First-principles data

We ran ωB97M-V/SMD//B3LYP-D4 on the aqueous cleavage of the Si-O bond of Si(OSiH3)2(OH)-OSiH3 (a cluster model of SiO2) by HF (3 further explicit waters, etchant at 1 mol/L, associative path) (remark: this method missed its lab check) and found that its electronic energy of the post-reactive complex measured from the reactants at infinite separation is -45.0 kJ mol⁻¹.

When Si–N bond cleavage in Si(NH2)3-NH2 (a silicon nitride cluster model) by HF2⁻ with NH4⁺ in aqueous solution (3 further explicit waters, etchant at 1 mol/L, its parts already together, associative path) is calculated with ωB97M-V/SMD//B3LYP-D4 (remark: this method missed its lab check), the electronic energy of the post-reactive complex measured from the reactants at infinite separation is -153.5 kJ mol⁻¹.

We ran ωB97M-V/SMD//B3LYP-D4 on the Si(OH)3-NH2 + H3O⁺ acid hydrolysis reaction in water (Si–N cleavage, silicon nitride cluster model) (4 further explicit waters, etchant at 1 mol/L, associative path) (remark: this method missed its lab check) and found that its electronic energy of the post-reactive complex measured from the reactants at infinite separation is -150.0 kJ mol⁻¹.

When the aqueous cleavage of the Si-O bond of SiF3-OSi(CH3)3 (a cluster model of a silylated oxide or low-k film) by HF (3 further explicit waters, etchant at 1 mol/L, associative path) is calculated with ωB97M-V/SMD//B3LYP-D4 (remark: this method missed its lab check), the electronic energy of the post-reactive complex measured from the reactants at infinite separation is -44.6 kJ mol⁻¹.